r2SCAN+U run on Ca2Ni3F12 [#1] finished: maximum atomic magnetic moment μ_max = 1.75 μ_B, magnetisation μ_0M = 0.00 T, energy by which FM order is favored over the best competing order = -2 meV per magnetic atom
PBE+U run on Cr3MoO8 [Immm] finished: maximum atomic magnetic moment μ_max = 2.30 μ_B, magnetisation μ_0M = 0.74 T, magnitude of the spin polarisation P at the Fermi energy = 100 %, energy by which FM order is favored over the best competing order = 17 meV per magnetic atom
r2SCAN+U run on LiFe2NbO6 [#146] finished: maximum atomic magnetic moment μ_max = 3.93 μ_B, magnetisation μ_0M = 0.00 T, energy by which FM order is favored over the best competing order = -125 meV per magnetic atom
r2SCAN+U run on Cs12Cr5O16F7 [#146] (remark: the magnetic order is undecided) finished: maximum atomic magnetic moment μ_max = 2.39 μ_B, magnetisation μ_0M = 0.04 T, energy by which FM order is favored over the best competing order = 0.0 meV per magnetic atom
PBE run on MnVF6 [#148] finished: maximum atomic magnetic moment μ_max = 4.05 μ_B, magnetisation μ_0M = 0.00 T, energy by which FM order is favored over the best competing order = -16 meV per magnetic atom
r2SCAN+U run on CuNiFe4O8 [#12] finished: maximum atomic magnetic moment μ_max = 3.95 μ_B, magnetisation μ_0M = 0.24 T, energy by which FM order is favored over the best competing order = -196 meV per magnetic atom
r2SCAN run on Mn4Co2GaAl [#1] finished: maximum atomic magnetic moment μ_max = 3.50 μ_B, magnetisation μ_0M = 1.87 T, magnitude of the spin polarisation P at the Fermi energy = 26 %
r2SCAN run on LiGdMgSn [F-43m] finished: maximum atomic magnetic moment μ_max = 7.45 μ_B, magnetisation μ_0M = 0.00 T, magnitude of the spin polarisation P at the Fermi energy = 0.0 %, energy by which FM order is favored over the best competing order = -93 meV per magnetic atom